Computed values

compound; case; theory; remark; O K-edge absorption onset at a cross section of 0.25 Mb [eV]; O K-edge XAS intensity-weighted average energy (IWAE, 528–548 eV) [eV]; position of the only O K-edge absorption peak [eV]
amorphous InGaZnO4; "O atom (neighbours Zn at 1.89 Å (which has 4 O), Zn at 1.91 Å (3 O), In at 2.07 Å (5 O); 2.46 Å from the defect) at an O vacancy (charge 0; the missing O was bonded to 1 In, 1 Ga and 1 Zn; nearest metals In at 1.4 Å, Ga at 1.6 Å, Zn at 2.3 Å, Zn at 2.8 Å and Zn at 3.0 Å), 1 eV broadening, energy scale calibrated to ZnO's measured peak"; r²SCAN with half a core hole; "such values missed their lab check; a learned potential made the glass"; 531.49; 538.57; 536.4